Computed values

Task: estimate the HSE06 result for Ca4Al5NiO13 (P1) (close pair).
Answer: shortest Ni···Ni pair distance d_min 3.156 Å

Task: estimate the r2SCAN result for Mg5NiRh5P (C2/m) (close pair).
Answer: shortest Ni···Ni pair distance d_min 2.577 Å